DFT results

crystal & space group & system & method & result \\
\hline
PdZn3 & I4/mmm & neutral vacancy on the Zn sublattice (site 1 of 2), 36-atom cell & HSE & density of states within about 0.4 eV of the Fermi energy 0.220 states/eV per atom \\
GaAl2BN4 & I-4 & Zn replacing Ga, 1 in 5 & HSE & calculated width of the largest electronic gap close to EF 3.866 eV; calculated ε(lowest unoccupied) − ε(highest occupied) 0.000 eV; M_tot per cell 1 Bohr magnetons; highest spin magnetic moment among all atomic sites 0.126 Bohr magnetons \\
DyNiIn2 & Cmcm & - & r²SCAN & density of states within about 0.2 eV of the Fermi energy 1.011 states/eV per atom; spin polarization P close to the Fermi level -59.60 %; highest spin magnetic moment among all atomic sites 4.696 Bohr magnetons \\
Ba2RhIr3Sn4 & P-4m2 & - & GGA-PBEsol & density of states within about 0.4 eV of the Fermi energy 0.632 states/eV per atom \\